DFT results

Calculations on Sn4GeSTe4 (R3m) with GGA-PBE (remark: doubtful: the gap is so narrow that the bands may be inverted) yield an electron effective mass m* of 0.26 m_0.

With rev-vdW-DF2, we obtain for Mn2P2S3Se3 (R3) ((0001) biaxial strain, ε = +1%) a volume per atom of 21.7 Å³ per atom.

Calculations on ordered Ge0.375Si0.625 (P3m1) (biaxially strained by -3% in the (0001) plane, cell otherwise fixed) with LDA yield a ΔE vs. the undeformed cell of 28.31 meV/atom and a mean in-plane normal stress in the tension-positive convention of -7.926 GPa.

With GGA-PBEsol, we obtain for Ti2MgBaO6 (R3m) a lowest optical phonon frequency at Γ (imaginary shown as negative) of -171.1 1/cm.

Calculations on NiCoW2Si8 (P2/m) with GGA-PBE yield a ΔHf of -0.12 eV atom⁻¹.

With LDA, we obtain for Sn3Y (Pm-3m) a volume per atom of 24.4 Å³ per atom.

With PBE+U, we obtain for V2BiKO7 (Pmc21) a largest on-site spin moment of 0.000 μB.

With GGA-PBEsol, we obtain for CoAg (P3m1) (-1.5% biaxial strain in the (0001) plane, other dimensions held) a density of states N(E) averaged over approximately EF ± 0.2 eV of 0.526 states/eV per atom, an avg. Fermi velocity vF of 5.197 10⁵ m/s, a spin polarization near the Fermi level of -43.46 %, a largest on-site spin moment of 1.758 μB, a ΔE vs. the undeformed cell of 8.952 meV/atom and a mean in-plane normal stress in the tension-positive convention of -6.727 GPa.

Calculations on ZrTe2 (P-3m1) (at 2 gigapascals) with PBE+D3(BJ) yield a (V − V0)/V0 of -4.738 %.

Calculations on Ge5Si2C (P3m1) ((0001) biaxial strain, ε = +0.5%) with LDA yield a strain perpendicular to the (0001) plane of -0.189 %.

Calculations on Pb2LaTaO6 (Pmm2) (at 1.5 GPa) with GGA-PBE yield a theoretical bandgap of 1.91 eV.

With SevenNet-l3i5 (machine-learned potential), we obtain for Sn5OSe4 (I4/mmm) (remark: without LO-TO splitting) a maximum zone-center phonon frequency (no LO-TO splitting) of 304 1/cm.

Calculations on Co2Fe3 (Fmmm) ((001) biaxial strain, ε = +2.25%) with LDA yield a theoretical bandgap of 0.00 eV.

Calculations on Ga2InSc3N6 (C2/c) with r²SCAN yield a ρ_calc of 5.938 g/cm³, a mean nearest-neighbor separation of 2.178 Å, a lattice parameter a of 10.44 Å, a cell length b of 9.386 Å, a unit-cell edge length c of 5.481 Å and a conventional unit cell angle β of 99.86 degrees.

With r²SCAN, we obtain for ZrTaC2 (P4/mmm) a volume per atom of 12.0 Å³ per atom.

With PET-MAD-S 1.6 (machine-learned potential), we obtain for SnSi5 (C2/m) ((100) biaxial strain, ε = +1.5%) a volume per atom of 22.8 Å³ per atom.

With GGA-PBE, we obtain for Ni2FeMn (P4/mmm) ((001) biaxial strain, ε = -2%) a magnetization M of 0.00 μB per atom.

With r²SCAN, we obtain for Mg2GeO4 (P-3m1) ((0001) biaxial strain, ε = -1%) a theoretical minimum direct energy gap of 4.051 eV. Measurements on Mg2GeO4 (spinel, Fd-3m) find an optical gap of 5.1 eV (film, spectroscopic ellipsometry).

With SevenNet-l3i5 (machine-learned potential), we obtain for Cd2Zn2Se3Te (Pmm2) a ΔHf of -0.60 eV atom⁻¹.

Calculations on face-centered cubic Tl with GGA-PBEsol yield a theoretical bandgap of 0.00 eV. Experiment gives Tl (P63/mmc) a band gap of 0 eV (a metal, no gap).

With LDA, we obtain for TiZrPb2O6 (I4mm) ((001) biaxial strain, ε = -0.8%) (remark: doubtful) an electron effective mass m* of 0.78 m_0.

With MACE-MPA-0 (machine-learned potential), we obtain for NiPtRu3Si5 (P4mm) a volume per atom of 12.7 Å³ per atom.

Calculations on Ga2InAs3 (Imm2) ((010) biaxial strain, ε = +1%) with GFN1-xTB (tight binding) yield a ΔE vs. the undeformed cell of 1.609 meV/atom and a mean in-plane normal stress in the tension-positive convention of 1.064 GPa.

With PBE+D3(BJ), we obtain for Al8Te2Se5S (Pm) (+1.5% uniaxial strain parallel to [100]) a maximum first-shell Se–neighbour separation r_max of 2.508 Å and a ⟨ε⊥⟩ of -0.344 %.

Calculations on KAgB2H8 (P3m1) with PBE0@PBE yield a theoretical minimum direct energy gap of 5.348 eV.

With rev-vdW-DF2, we obtain for GeBi3SbTe7 (P3m1) (-1.2% uniaxial strain parallel to [11-20]) a lattice parameter a of 4.363 Å, a unit-cell edge length c of 24.03 Å, a ρ_calc of 7.241 g/cm³, a mean nearest-neighbor separation of 3.064 Å, a shortest Bi–neighbor distance in the first coordination shell of 3.071 Å and a maximum first-shell Bi–neighbour separation r_max of 3.272 Å.

Calculations on ordered Mg0.5Zn0.5Se (P3m1) with vdW-DF2 (remark: without LO-TO splitting) yield a maximum zone-center phonon frequency (no LO-TO splitting) of 282 1/cm.

Calculations on K2HF (P4/mmm) ((110) biaxial strain, ε = +3%) with GGA-PBEsol yield a lattice parameter a of 3.869 Å, a unit-cell edge length c of 5.570 Å, a ρ_calc of 1.957 g/cm³, a mean nearest-neighbor separation of 2.678 Å, a shortest H–neighbor distance in the first coordination shell of 2.678 Å and a maximum first-shell H–neighbour separation r_max of 2.792 Å.

With PBE+U, we obtain for Eu7F12Cl2 (P-6) a magnetization M of 2.33 μB per atom.

Calculations on WTaC2 (R-3m) (+0.8% uniaxial strain parallel to [1-100]) with PET-OMat-S (machine-learned potential) yield a volume per atom of 10.9 Å³ per atom.

With WC, we obtain for SnHf (R-3m) a density of states N(E) averaged over approximately EF ± 0.2 eV of 0.726 states/eV per atom and a structural energy difference relative to the P213 form of 111.8 meV/atom.

With PET-OMAD-S (machine-learned potential), we obtain for ZnTlY3P4 (P-43m) ((001) biaxial strain, ε = -0.8%) a volume per atom of 28.8 Å³ per atom.